Q: What does r²SCAN give for an isolated 3.11 nm thick (111) slab of Ir [Fm$\bar{3}$m, #225] (14 layers of atoms, upper face decorated with ordered oxygen adatoms at an areal density of 7.8 nm⁻²)?
A: The vertical distance of oxygen above the slab's uppermost atom is 1.23 Å and the d$_{min}$(O_ads–Ir) is 2.02 Å.